| Compound | Symmetry | System | measured | Functional | Remark | Electron effective mass m* [m0] |
|---|---|---|---|---|---|---|
| Cd1 Cs4 Pb2 Zn1 | No. 12 | - | - | DFT-PBEsol | - | 0.18 |
| Se2 Sr2 Te1 | No. 139 | P = 3 GPa | - | LAK | - | 0.34 |
| aluminum nitride (AlN) | No. 225 | -1.5% strain applied along the [001] axis | - | WC | - | 0.40 |
| CsCl-type SrSe | Pm-3m | - | - | DFT-r2SCAN | doubtful | 0.41 |
| H1 La1 S1 | No. 187 | P = 9 GPa | - | WC | - | 0.35 |
| YAB (YAl3B4O12) | - | P = 8 GPa | - | DFT-r2SCAN | doubtful | 2.31 |
| C6H16O4P2 | P-1 | at 8 GPa | - | optPBE-vdW | - | 1.01 |
| C16H11ClO | No. 1 | - | - | r²SCAN+rVV10+SOC | doubtful | 5.42 |
| cubic BaTiO3 | Pm-3m | - | BaTiO3 (phase not stated): electron mass 10 m_e (smallest effective mass, slightly oxygen-deficient) | DFT-r2SCAN | - | 0.64 |
| Be2Zn3Se3Te2 | R3m | at 1 GPa | - | DFT-PBEsol | - | 0.14 |
| Lu2 Nb1 O8 V1 | No. 119 | - | - | DFT-PBEsol | - | 1.35 |
| As2 Cs3 Li3 | No. 166 | - | - | LDA (VWN) | - | 0.18 |